compound; system; theory; remark; result
clean wurtzite ZnO(101̄0) slab; ordered monolayer of the amine C10H6F17N (R-NH2 → RNH2*, R = 1H,1H,2H,2H-perfluorodecyl), grafting density 2.39 molecules/nm², 2 per simulation cell; BEEF-vdW on rev-vdW-DF2 geometries; "this kind of calculation missed its lab check; such changes were mostly too negative"; ΔWF upon coating (vacuum-level offset, band bending not included) -1.13 eV
bare RuO2(110); ordered monolayer of the carboxylic acid C13H26O2 (R-COOH → RCOO* + H*, R = dodecyl, H* on a surface anion), 2.55 molecules per nm², 1 per cell; BEEF-vdW on rev-vdW-DF2 geometries; "this kind of calculation missed its lab check; r2SCAN+rVV10's magnetism here may be an artefact; such changes were mostly too negative; without spin, though the layer may be magnetic"; ΔWF upon coating -0.84 eV
pristine Au(111); ordered monolayer of the sulfonic acid C10H5F17O3S (R-SO3H → RSO3* + ½ H2, R = 1H,1H,2H,2H-perfluorodecyl), grafting density 2.29 molecules/nm², 1 per simulation cell; r2SCAN+rVV10 on rev-vdW-DF2 geometries; "this kind of calculation missed its lab check; such changes were mostly too negative; without the herringbone reconstruction"; ΔWF upon coating -0.39 eV
clean β-Ga₂O₃(010) slab; ordered monolayer of the alcohol C8H18O (R-OH → RO* + H*, R = octyl, H* on a surface anion), grafting density 1.46 molecules/nm², 1 per simulation cell; rev-vdW-DF2; "this kind of calculation missed its lab check; such changes were mostly too negative; includes a rearrangement of the surface"; ΔWF upon coating (vacuum-level offset, band bending not included) -0.55 eV
bare α-Al2O3(0001); ordered monolayer of the carboxylic acid C7H5F9O2 (R-COOH → RCOO* + H*, R = 1H,1H,2H,2H-perfluorohexyl, H* on a surface anion), 2.04 molecules per nm², 2 per cell; rev-vdW-DF2; "this kind of calculation missed its lab check; such changes were mostly too negative; includes a rearrangement of the surface; a surface atom has sunk, which raises the work function, and another form may be as low"; ΔWF upon coating (vacuum-level offset, band bending not included) -0.31 eV
pristine Ni(111); ordered monolayer of the phosphonic acid C18H39O3P (R-PO(OH)2 → RPO3* + H2, R = octadecyl), grafting density 4.81 molecules/nm², 1 per simulation cell; r2SCAN+rVV10 on rev-vdW-DF2 geometries; "this kind of calculation missed its lab check; such changes were mostly too negative"; ΔWF upon coating -0.98 eV
clean (110) facet of NiAl; ordered monolayer of the alkyne C14H26 (R-C≡CH → RCC* + ½ H2, R = dodecyl), grafting density 4.33 molecules/nm², 1 per simulation cell; optB88-vdW on rev-vdW-DF2 geometries; "this kind of calculation missed its lab check; such changes were mostly too negative; noisy by about 0.05 eV"; ΔWF upon coating -1.34 eV
uncovered (110) surface of TiO₂ with the rutile structure; ordered monolayer of the phosphonic acid C7H9O3P (R-PO(OH)2 → RPO3H* + H*, R = benzyl, H* on a surface anion), grafting density 2.61 molecules/nm², 1 per simulation cell; r2SCAN+rVV10 on rev-vdW-DF2 geometries; "this kind of calculation missed its lab check; sensitive to the slab's thickness; such changes were mostly too negative"; ΔWF upon coating (vacuum-level offset, band bending not included) -1.23 eV
pristine Ru(0001); ordered monolayer of the phosphonic acid C18H39O3P (R-PO(OH)2 → RPO3H* + ½ H2, R = octadecyl), grafting density 3.97 molecules/nm², 1 per simulation cell; BEEF-vdW on rev-vdW-DF2 geometries; "this kind of calculation missed its lab check; such changes were mostly too negative"; ΔWF upon coating -2.35 eV
pristine Pd(111); ordered monolayer of the thiol C8H18S (R-SH → RS* + ½ H2, R = octyl), grafting density 5.09 molecules/nm², 1 per simulation cell; BEEF-vdW on rev-vdW-DF2 geometries; "this kind of calculation missed its lab check; r2SCAN+rVV10's magnetism here may be an artefact; such changes were mostly too negative"; ΔWF upon coating -1.78 eV
clean (101̄0) facet of AlN; ordered monolayer of the phosphonic acid C10H6F17O3P (R-PO(OH)2 → RPO3H* + H*, R = 1H,1H,2H,2H-perfluorodecyl, H* on a surface anion), grafting density 3.24 molecules/nm², 1 per simulation cell; r2SCAN+rVV10 on rev-vdW-DF2 geometries; "this kind of calculation missed its lab check; such changes were mostly too negative; protons moved, so the layer isn't quite the equation's product"; ΔWF upon coating (vacuum-level offset, band bending not included) 2.78 eV
clean (101̄0) facet of GaN; ordered monolayer of the sulfonic acid C8H18O3S (R-SO3H → RSO3* + H*, R = octyl, H* on a surface anion), grafting density 3.04 molecules/nm², 1 per simulation cell; BEEF-vdW on rev-vdW-DF2 geometries; "this kind of calculation missed its lab check; such changes were mostly too negative"; ΔWF upon coating (vacuum-level offset, band bending not included) -0.32 eV
pristine W(110); ordered monolayer of the thiol C8H18S (R-SH → RS* + ½ H2, R = octyl), grafting density 3.54 molecules/nm², 1 per simulation cell; optB88-vdW on rev-vdW-DF2 geometries; "this kind of calculation missed its lab check; such changes were mostly too negative; noisy by about 0.05 eV"; ΔWF upon coating -1.78 eV
pristine Ta(110); ordered monolayer of the carboxylic acid C12H24O2 (R-COOH → RCOO* + ½ H2, R = undecyl), grafting density 5.21 molecules/nm², 2 per simulation cell; r2SCAN+rVV10 on rev-vdW-DF2 geometries; "this kind of calculation missed its lab check; such changes were mostly too negative; a carboxylate has bent over, and binds through its carbon too"; ΔWF upon coating -1.43 eV
pristine Ir(111); ordered monolayer of the phosphonic acid C11H23O3P (R-PO(OH)2 → RPO3H* + ½ H2, R = undec-10-enyl), grafting density 3.93 molecules/nm², 1 per simulation cell; optB88-vdW on rev-vdW-DF2 geometries; "this kind of calculation missed its lab check; such changes were mostly too negative; noisy by about 0.05 eV"; ΔWF upon coating -1.81 eV
pristine Cu(110); ordered monolayer of the phosphonic acid C6H7O3P (R-PO(OH)2 → RPO3H* + ½ H2, R = phenyl), grafting density 4.46 molecules/nm², 2 per simulation cell; rev-vdW-DF2; "this kind of calculation missed its lab check; such changes were mostly too negative; a thicker slab binds a little more weakly; a proton has passed between the heads, so the equation gives their average form"; ΔWF upon coating -1.32 eV